Calculated properties

[WC] PtBi2 (P-3m1) (remark: doubtful: it includes the strain energy of another functional's geometry): relative total energy (P31m phase taken as zero) = 26.94 meV atom⁻¹